First-principles data

carbon (Fd3̄m, No. 227), O dopant on the C lattice site at the Shockley partial with 30° between its line and Burgers vector, Burgers vector 1/6⟨112⟩, line along ⟨110⟩, glide plane (111), core structure: glide set, with its core atoms paired along the line, one defect per 10.1 Å of line / r²SCAN / distance from O to its nearest atom (at the core, charge 0): 1.40 Å / Löwdin charge of O (at the core, charge 0): -0.31 e / distance of its best site from the core's centre (charge 0): 2.6 Å / excess Voronoi volume of its best site in the clean core (charge 0): -2.7 %